DFT results

compound	case	theory	remark	transition level above valence band of GaAs (+1/-1) [eV]
interstitial H near the Al₂O₃/GaAs(001) interface, the GaAs being As-terminated	3.5 Å into the amorphous Al2O3 from interface 2, the lower As-terminated (001) face of GaAs against Al2O3, bonded to 1 O at charge +1, bonded to 1 Al at charge -1	DFT (r2SCAN)	one site in one model; one charge is only metastable; the same calculation in HSE06 missed its lab check	-0.55